Ni2LaGe2(100) surface in I4/mmm, No. 139, thickness t = 4.2 Å by r2SCAN -> DOS within ~0.2 eV of E_F 0.825 states/eV per atom
O'3-NaNiO2 in C2/m, N substituting for O, 12.5% N by PBEsol -> DOS within ~0.4 eV of E_F 0.359 states/eV per atom, spin polarization P close to the Fermi level 79.49 %, total spin moment per cell 3 Bohr magnetons, highest spin moment of any atom 0.695 Bohr magnetons